| Compound | Symmetry | Case | Theory | Remark | Heat of formation [eV atom⁻¹] | experiment |
|---|---|---|---|---|---|---|
| Sr$_{2}$Ir$_{2}$O$_{5}$ | P4/mmm | - | PBE | doubtful: it includes the strain energy of another functional's geometry | -1.45 | - |
| 6H-SiC | P63mc | started as P63mc (form 2) | PBEsol | - | -0.27 | formation enthalpy -65.2 kJ/mol (6H, 298 K) |
| Cs$_{2}$SiBrI$_{5}$ | I4mm | - | PBEsol | - | -1.11 | - |
| ZrRu$_{2}$Nb$_{2}$N$_{5}$ | Imm2 | - | PBEsol | - | -0.68 | - |
| Sc$_{2}$In$_{2}$YN$_{5}$ | Imm2 | - | PBEsol | - | -1.10 | - |
| Sr$_{2}$HfTiO$_{6}$ | P4/mmm | - | r²SCAN | doubtful: it includes the strain energy of another functional's geometry | -3.59 | - |
| In$_{7}$AlP$_{6}$As$_{2}$ | Pm | - | MACE-MPA-0+D3(BJ) (machine-learned potential) | - | -0.22 | - |
| ordered Zr$_{0.25}$Ti$_{0.75}$N | C2/m | - | PET-OMat-S (machine-learned potential) | - | -1.75 | - |
| SrCaSn$_{2}$O$_{6}$ | Imm2 | - | SevenNet-l3i5 (machine-learned potential) | - | -2.21 | - |
| Sb2Te3 | R-3m | - | r2SCAN+D4 | - | -0.13 | formation enthalpy -56.5 kJ/mol (rhombohedral, 298 K) |
| Ta$_{2}$TiMoS$_{8}$ | Pmm2 | - | optB88-vdW | - | -1.27 | - |
| Co$_{2}$Ni$_{2}$SiGe | Pm | - | PET-OMat-S (machine-learned potential) | - | -0.35 | - |
| Pb5Bi | R32 | - | SevenNet-l3i5 (machine-learned potential) | - | 0.01 | - |
| In$_{3}$GaSb$_{2}$Bi$_{2}$ | Cm | - | LDA | - | -0.05 | - |
| AuInH$_{4}$ | Cmmm | - | PBE+D3(BJ) | - | 0.33 | - |
| Si2CGe | Cm | - | r2SCAN+D3(BJ) | doubtful: it includes the strain energy of another functional's geometry | 0.16 | - |